Computed values

Sc$_{6}$InGaN$_{8}$ (space group Immm) by LDA → mean interatomic distance between gallium and its 6 nearest neighbouring atoms 2.202 Å
Si3N4, (0001) film, about 7 Å thick, with As for the outermost N by HSE06@PBE → ionization potential (IP) 5.85 eV
ZnSiN$_{2}$ (space group R3m), neutral Si vacancy (VSi), 28 atoms/cell by PBE+D3(BJ) (remark: doubtful: the moment doesn't fit the electron count, so bands are partly filled on this k-mesh) → total spin magnetic moment of the cell 1.184 Bohr magnetons, largest local spin magnetic moment μ$_{spin}$ 0.664 Bohr magnetons
NbSi$_{3}$C$_{4}$ (space group P3m1) by GGA-PBEsol → DOS near E$_{F}$ (about ±0.2 eV) 0.316 states/eV per atom, modulus of rigidity (Hill average) 103.6 GPa, polycrystalline Young's modulus (Hill) 267.2 GPa, elastic tensor component C$_{11}$ 424.6 GPa, elastic tensor component C$_{12}$ 114.0 GPa, elastic tensor component C$_{13}$ 85.10 GPa
cubic BAs (1 1 0) (space group F$\bar{4}$3m), d$_{slab}$ = 15.3 Å by HSE06@PBE → ionization potential (IP) 5.43 eV
zincblende ZnSe (1 1 0) (space group F$\bar{4}$3m), d$_{slab}$ = 10.1 Å by GGA-PBE → surface energy 0.32 J/m2; vs experiment: surface energy 0.6 J/m² ((110) face, fracture energy, fracture experiments)
calcite-type NiCO$_{3}$ by GGA-PBE (remark: not the ground state) → computed width of the largest electronic gap close to E$_{F}$ 1.568 eV
KF (space group Fm-3m), (110) surface, 5.6 Å film by PET-MAD-S 1.6+D3(BJ) (machine-learned potential) → surface energy 0.60 J/m2